Simulation summary

rhombohedral Pt3Se2 (R32, No. 155) by PBEsol -> density of states N(E) averaged over approximately E_F ± 0.2 eV 0.363 states/eV per atom, Hill shear modulus 28.45 GPa, E_Hill 79.89 GPa, C11 200.5 GPa, C12 132.4 GPa, C13 89.88 GPa
rhombohedral InB4N2P3 (R3m, No. 160) by rev-vdW-DF2 -> density of states N(E) averaged over approximately E_F ± 0.2 eV 0.125 states/eV per atom
Ti2CoNi (I4/mmm), on the lattice of Ti2CoAl by r²SCAN -> density of states N(E) averaged over approximately E_F ± 0.2 eV 1.467 states/eV per atom
GdH3 (P63/mmc) by HSE06 -> density of states N(E) averaged over approximately E_F ± 0.2 eV 0.016 states/eV per atom, maximum atom-resolved spin moment 6.864 μ_B
Nb2Mo2CN3 (P3m1) by WC -> density of states N(E) averaged over approximately E_F ± 0.2 eV 0.405 states/eV per atom
orthorhombic Pd4AuCuSn2 (Pmmm, No. 47), (001) in-plane biaxial strain of -4.5% by HSE06 -> density of states N(E) averaged over approximately E_F ± 0.2 eV 0.403 states/eV per atom, E_strain 44.40 meV per atom, mean in-plane normal stress in the tension-positive convention -10.33 GPa
orthorhombic Sr2CoAuIn4 (Amm2, No. 38) by PBEsol -> density of states N(E) averaged over approximately E_F ± 0.2 eV 0.614 states/eV per atom
RhInCu2 (Pmm2) by WC -> density of states N(E) averaged over approximately E_F ± 0.2 eV 0.454 states/eV per atom
cubic TiMnCoGa (F-43m, No. 216), (001) in-plane biaxial strain of -2.4% by PBEsol -> density of states N(E) averaged over approximately E_F ± 0.2 eV 1.041 states/eV per atom, average Fermi velocity 1.369 10⁵ m/s, spin polarization near E_F -86.86 %, maximum atom-resolved spin moment 0.890 μ_B, magnetocrystalline anisotropy energy (MAE, easy axis positive) -0.011 meV per atom, K_u -0.147 MJ/m³
orthorhombic BaAg2ZnPb (Imm2, No. 44) by WC -> density of states N(E) averaged over approximately E_F ± 0.2 eV 0.397 states/eV per atom
monoclinic Ce2Ru2Al2C (C2/m, No. 12) by r²SCAN -> density of states N(E) averaged over approximately E_F ± 0.2 eV 1.354 states/eV per atom, spin polarization near E_F 58.81 %, maximum atom-resolved spin moment 0.716 μ_B
orthorhombic TiNbRu2Co2 (Imm2, No. 44) by PBEsol -> density of states N(E) averaged over approximately E_F ± 0.2 eV 1.216 states/eV per atom
tetragonal SrNiGa3 (I4mm, No. 107) by r²SCAN -> density of states N(E) averaged over approximately E_F ± 0.2 eV 0.469 states/eV per atom
tetragonal NaZnSb (P4/nmm, No. 129), (001) in-plane biaxial strain of -1.5% by PBEsol -> density of states N(E) averaged over approximately E_F ± 0.2 eV 0.101 states/eV per atom, E_strain 2.762 meV per atom, mean in-plane normal stress in the tension-positive convention -1.203 GPa
hexagonal ZnSe (P6_3/mmc, No. 194) by LDA -> density of states N(E) averaged over approximately E_F ± 0.2 eV 0.172 states/eV per atom, average Fermi velocity 3.625 10⁵ m/s
hexagonal Nb4SiC2P (P-6m2, No. 187) by v2-sregTM -> density of states N(E) averaged over approximately E_F ± 0.2 eV 0.328 states/eV per atom